At the r2SCAN level, an Au2CuGaSc4(11-20) slab (R-3m, no. 166) (9.4 Å slab) shows a work function of 3.71 eV.